Simulation summary

solid Ga(C4H11N)(Me)Cl2 (C4H11N has SMILES CC(C)(C)N), molecular crystal, space group P212121, 4 formula units per primitive cell, hypothetical packing copied from the Al analogue
functional: rev-vdW-DF2
shortest non-bonded Ga...Cl distance between molecules: 3.97 angstrom